Simulation summary

Calculations on Fe3Pt4Ni [I4/mmm] with DFT (PBEsol) yield a formation energy per atom of -0.20 eV atom⁻¹.